Computed values

aqueous [SnCl(OH)3(H2O)2], distorted octahedral, singlet by ωB97M-V/SMD//B3LYP-D4 with no outer waters => WBI of the Sn-Cl bond 0.65, lowest Sn–OH Wiberg bond index 0.60, maximum tin–hydroxide bond order (Wiberg) 0.61, smallest WBI between Sn and a coordinated water molecule 0.26, largest Sn–water Wiberg bond order 0.28
non-crystalline InGaZnO<sub>4</sub> formed by cooling at 270 kelvin per picosecond, O atom (bonded to 2 In and 1 Zn; 3.01 Å from the defect) at interstitial H (charge -1; as a hydroxyl; nearest metals Ga at 2.5 Å, Zn at 2.6 Å, Ga at 2.6 Å, In at 2.8 Å and Ga at 3.0 Å) by LAK on r²SCAN geometries (remark: such values missed their lab check; a learned potential made the glass; metals trap two of the electrons, and in HSE06 such forms are almost never as stable as charge +1; includes a lasting rearrangement of the glass) => ¹⁷O quadrupole coupling constant (C_Q) 3.39 MHz
Mg-doped wurtzite ZnO with Mg on 66.7% of cation sites, (0001) thin film, -3% epitaxial strain, one Mg<sub>32</sub>Zn<sub>16</sub>O<sub>48</sub> SQS supercell, lowest unconstrained path found for ferroelectric switching of 48 f.u. by r²SCAN+rVV10 (remark: not checked against measurements) => energy barrier for polarization reversal 71.8 meV per formula unit
(111) face of TiN with a full O adlayer, one-third H-capped, occupying the positions of the missing next N layer, O atom (in O2; bonded to O, and to Ti of the surface; one of 2 alike) of reacted O3 (split into O (on Ti) and O2 (on Ti)), adsorption density 1.08 nm⁻² by PBEsol ΔSCF on r²SCAN+rVV10 geometries (remark: not checked against measurements; an idealized termination; other products may be lower) => ΔE<sub>B</sub>(O 1s) vs. O bonded to O in O<sub>3</sub>(g), Φ of the adsorbate-free surface added -6.69 eV
titanium vacancy at the silicon-terminated (110) face of TiSi in the FeB structure, lowest-energy displacement pattern found for the top atoms in the termination's own unit cell by RPBE (remark: the same calculation in r2SCAN missed its lab check on pure metals' adatoms; a lower path may exist; uses lower magnetic states in which it wasn't relaxed; this form of the face wouldn't be stable in equilibrium) => activation energy for migration along [001] 2.69 eV, sum of formation and migration energies for diffusion along [001], stoichiometric composition at 300 °C 3.40 eV, diffusion barrier E<sub>m</sub> perpendicular to [001] 2.97 eV, effective diffusion barrier across [001], formation energy plus migration barrier, stoichiometric crystal at 300 °C 3.68 eV
reaction MoH2Cp2* + H* → MoHCp2* + H2* on Mo(110) precovered with 4.6 H per nm², simulation cell of 1.75 nm² in the surface plane by harmonic transition-state theory on optB88-vdW//rev-vdW-DF2 (remark: the same calculation in rev-vdW-DF2 missed its lab check on clean surfaces' barriers; only an estimate, as no saddle converged; may be too fast, as any rise to the separated fragments isn't counted) => 200 °C forward rate constant per site at unit coverages, log10(k/s⁻¹) -11.1, 300 °C forward rate constant per site at unit coverages, log10(k/s⁻¹) -6.9, 400 °C forward rate constant per site at unit coverages, log10(k/s⁻¹) -3.9
zinc-blende GaAs, Ti substituting for Ga, charge +1, atom: Ga with 4 As at 2.45 to 2.49 Å, 4.0 Å from the defect by DFT (r2SCAN) => Ga Bader charge q (ground state) 0.67 e, change in Ga Bader charge relative to the perfect crystal 0.00 e
Al(111) with 8.2×10¹⁴ F/cm² on its terrace, etch step *AlF + *F → AlF2(g) (the Al is an adatom, and takes F from the terrace), lateral cell area of 1.10 nm² by r²SCAN+rVV10 (remark: not checked against measurements; other bonds change too; the open-shell product is less sure) => largest cumulative energy rise from any state to a later one on the reaction and desorption pathway 2.75 eV
bare Co(0001), ordered monolayer of the thiol C4H10S (R-SH → RS* + ½ H2, R = butyl), 5.44 molecules per nm², 2 per cell by rev-vdW-DF2 (remark: this kind of calculation missed its lab check; such changes were mostly too negative) => Φ<sub>coated</sub> − Φ<sub>uncoated</sub> -1.67 eV
OsO<sub>2</sub> + O⁺ + 2e⁻ channel in the electron ionization of gas-phase OsO<sub>3</sub> by B2GP-PLYP-D3(BJ)//ωB97X-D3(BJ) (remark: not checked against measurements) => thermochemical threshold at 0 K 20.05 eV
gaseous YCl3(NH3), name: amminetrichloroyttrium by ωB97M-V//ωB97X-D3(BJ) => Cl 3p component of the MO emptied upon vertical ionization 100 %, rms radius of the orbital vacated by ionization without geometry relaxation 2.6 angstrom
amorphous Ga-Zn-O with Ga:Zn = 1:1, O atom (of a hydroxyl; neighbours Ga at 1.93 Å (which has 5 O), Zn at 2.05 Å (5 O); H at 0.988 Å; 0.99 Å from the defect) at interstitial H (charge -1; as a hydroxyl; nearest metals Ga at 2.4 Å, Ga at 2.5 Å, Zn at 2.5 Å, Ga at 2.7 Å and Ga at 2.9 Å) by HSE06 ΔSCF on r²SCAN geometries (remark: a learned potential made the glass; metals trap two of the electrons, and in HSE06 such forms are almost never as stable as charge +1; includes a lasting rearrangement of the glass; without the cell's charged background, about 0.2 eV higher per unit of positive charge) => O 1s core-level binding energy shift relative to the O average in the defect-free film 1.00 eV
wurtzite Al<sub>0.67</sub>Sc<sub>0.33</sub>N with substitutional Ca (2.08% of cations) and substitutional O (2.08% of anions), zero stress, single Al<sub>31</sub>Sc<sub>16</sub>CaN<sub>47</sub>O SQS, lowest-energy unconstrained switching path found, 48 f.u. reversed by HSE06 on r²SCAN+rVV10 geometries => calculated band-gap energy (at the transition state) 4.14 eV
gaseous triplet Rh(NH2)2Cl(PF3)2 by ωB97X-D3(BJ) (remark: a species has a lower, rearranged form; a species is a high-lying triplet, not what would really form) => total dipole moment 4.11 D
monoclinic (P21/c) Hf0.5Zr0.5O2 with Gd on 6.25% of the cation sites and compensating vacancies on 1.56% of the O sites, clamped to the polar phase's (001) plane at -2% biaxial strain, in its own lowest orientation, one quasi-random Hf15Zr15Gd2O63 cell by DFT-LDA (remark: not checked against measurements) => ΔE vs. polar Pca21 film -11.2 meV per formula unit
bare Ru(0001), tetrakis(tert-butoxo)hafnium adsorbed on a full inhibitor layer of acetic acid (bound by AcOH → C2H3O2* + ½ H2; 7.6 per nm²), 1.57 nm² cell by optB88-vdW//r²SCAN+rVV10 (remark: not checked against measurements) => adsorption energy of the intact molecule, negative when bound -1.01 eV
adlayer of atomic Si on Ni-terminated δ-Ni<sub>2</sub>Si(100) (axes b < a < c), simulation cell of 1.05 nm² in the surface plane by RPBE//rev-vdW-DF2 (remark: not checked against measurements; the surface itself rearranges) => E<sub>f</sub> per adsorbate at 19.1 nm⁻² (average, referenced to SiH<sub>4</sub>(g) and H<sub>2</sub>(g)) -0.02 eV
chlorinated m-HfO<sub>2</sub>(-111), terminal Cl 2.3 nm⁻², bridging Cl 6.9 nm⁻², etch step *HfCl3 + *O + HF(g) + H2O(g) → *HfCl3-F + *O-H + H2O(g) (HF splitting its H-F bond over HfCl3 and O, with H2O as the proton's relay), lateral cell area of 1.31 nm² by rev-vdW-DF2//r²SCAN+rVV10 (remark: not checked against measurements; a barrierless path may exist; a higher saddle may lie on the way; a lower path may exist; includes the strain of a crowded layer; the products lie above the transition state; the saddle covers only a later part of the step) => forward activation energy, relative to the initial state (IS) 1.05 eV, apparent activation barrier relative to the separated reactants 0.18 eV
isolated neutral Rh–Pt atom pair, spin-polarized (unrestricted), lowest state found by scalar-relativistic r²SCAN => ⟨S²⟩ value at R = 0.4 Å 8.76, ⟨S²⟩ value at R = 0.45 Å 4.02, ⟨S²⟩ value at R = 0.5 Å 0.75, ⟨S²⟩ value at R = 0.6 Å 3.76, ⟨S²⟩ value at R = 0.7 Å 3.76, ⟨S²⟩ value at R = 0.8 Å 3.76
single Re adatom on a free-standing pristine 1T-PtS<sub>2</sub> monolayer by r²SCAN+rVV10 (remark: this method missed its lab check; may not be converged; a second code binds it more weakly) => E<sub>ads</sub> at the most favorable site, referenced to the isolated atom, positive for binding 4.94 eV, energy at the penetration transition state, referenced to the free atom -3.20 eV
tetragonal SrTiO<sub>3</sub> (space group I4/mcm), Cu substituting for Ti, charge -1, spin 1, about C1 symmetry, nucleus: Ti with 6 O at 1.91 to 2.01 Å, 3.9 Å from the atom with the most spin, mean of 3 alike by PBEsol on HSE06 geometries (remark: hardly checked against measurements for such a metal; some of the distortion may be the host's own) => isotropic HFCC of titanium-47 -4.01 MHz, dipolar hyperfine constant T for ⁴⁷Ti (A∥ = a<sub>iso</sub> + 2T) -1.07 MHz
amorphous Al<sub>2</sub>O<sub>3</sub> film surface with an areal OH density of 7.2/nm², MoO2Cl2 adsorbed on a full inhibitor layer of acetic acid (bound by AcOH + OH* → C2H3O2* + H2O; 5.4 per nm²), less one molecule per cell,, lateral cell area: 1.11 nm² by transition-state theory on HSE06-D3(BJ)//r²SCAN+rVV10 (remark: not checked against measurements; one patch of a glass that a learned potential made; the reference layer relaxed to a lower form; the slab has a lower form; with estimated vibrations) => Arrhenius activation energy of molecular desorption at 400 °C 1.22 eV, decadic logarithm of the molecular desorption rate constant in s⁻¹ at 250 °C 6.0, decadic logarithm of the molecular desorption rate constant in s⁻¹ at 400 °C 8.7, decadic logarithm of the molecular desorption rate constant in s⁻¹ at 550 °C 10.3
decomposition of surface-bound SiFCH<sub>3</sub> to CH<sub>3</sub>* and SiF* on Ru/Si-terminated CsCl-type RuSi (110) by RPBE//rev-vdW-DF2 => E<sub>TS</sub> − E<sub>IS</sub>, with the adsorbed reactant as initial state 1.22 eV
gas-phase protolysis Ru(C2H5)Cp(CO)2 + H2O2 → Ru(OOH)Cp(CO)2 + C2H6 by transition-state theory with Eckart tunneling on ωB97M-V//ωB97X-D3(BJ) (remark: this method missed its lab check on rates) => log10 k<sub>HPL</sub> at 100 °C (k in cm³/molecule/s) -41.6, log10 k<sub>HPL</sub> at 200 °C (k in cm³/molecule/s) -35.9, log10 k<sub>HPL</sub> at 300 °C (k in cm³/molecule/s) -32.1, log10 k<sub>HPL</sub> at 400 °C (k in cm³/molecule/s) -29.5
amorphous In-Ga-Zn oxide (In:Ga:Zn = 1:1:4), O atom (bonded to 3 Zn; 2.20 Å from the defect) at an O vacancy holding two H (charge +2; as one H on metal and a hydroxyl; the missing O was bonded to 4 Zn; nearest metals Zn at 2.0 Å, Zn at 2.3 Å, Zn at 2.3 Å, Zn at 2.3 Å and Zn at 3.5 Å) by DFT (r2SCAN) (remark: not checked against measurements; a learned potential made the glass; without the cell's charged background, about 0.2 eV higher per unit of positive charge; with the core hole its sign may differ) => ΔE<sub>B</sub>(O 1s, initial state) with respect to the pristine-film O average -0.65 eV, O 1s BE shift (initial state only, same atom, defective minus pristine) -0.18 eV
C54 TiSi<sub>2</sub>(001)/TiSi<sub>2</sub>(001) interface with 11.9 N atoms/nm², named from the bottom of the stack upward, close-packed rows mutually parallel, a and c taken as the shortest and longest axes by DFT (r2SCAN) (remark: an idealized interface) => average Bader charge of N atoms in the interlayer -2.20 e, shortest N-Si contact 1.71 angstrom, shortest N-Ti contact 2.09 angstrom
one Au atom on free-standing monolayer 1H-MoS2 with a vacancy of one Mo and three of its S neighbours (cut from the upper face) by rev-vdW-DF2 on r²SCAN+rVV10 geometries (remark: not checked against measurements; a trap on the path costs more to leave; from below, a trap on the path costs more to leave; leaving the opening costs more) => top-to-bottom penetration barrier (E<sub>b</sub>) from the as-landed adsorbed state 0.34 eV, bottom-to-top penetration barrier (E<sub>b</sub>) from the as-landed adsorbed state 0.24 eV
a-In–Ga–Zn–O with cation ratio In:Ga:Zn = 3:1:1, In atom (bonded to 6 O at 2.11 to 2.24 Å), pristine, quenched model 1 by HSE06 on r²SCAN geometries (remark: such values missed their lab check, which had only other elements; a learned potential made the glass) => ¹¹⁵In NQCC (C_Q) 125 MHz
gaseous BCl(NMe2)⁺, singlet, cation of: chloro(dimethylamido)boron by ωB97X-D3(BJ) => E<sub>ZPE</sub> 2.412 eV
pseudomorphic AlAs on GaAs(001), As atom (bonded to 4 Al at 2.46 Å; 7.8 Å into the AlAs from the interface) in a stack by r²SCAN ΔSCF on HSE06 geometries (remark: atoms' shifts narrowly missed their lab check; one small model of the interface; includes this model's interface dipole) => As 3d core-electron binding energy shift (ΔCEBE), with the GaAs interior average set to zero -0.07 eV
the gas-phase reaction NbO(OMe)3 → NbO(OMe)2 + OMe by ωB97M(2)//PBE0-D3(BJ) (remark: not checked against measurements) => bond dissociation enthalpy at 298 K 448.9 kJ/mol
amorphous Ga-Zn-O with Ga:Zn = 1:5, O atom (bonded to 4 Zn; 2.31 Å from the defect) at interstitial H (charge +1; as a hydroxyl; nearest metals Zn at 2.3 Å, Zn at 2.4 Å, Zn at 2.5 Å, Zn at 2.7 Å and Zn at 2.7 Å) by DFT (r2SCAN) (remark: such values missed their lab check; a learned potential made the glass; includes a lasting rearrangement of the glass) => ¹⁷O quadrupole coupling constant (C_Q) -2.00 MHz, EFG asymmetry parameter η 0.80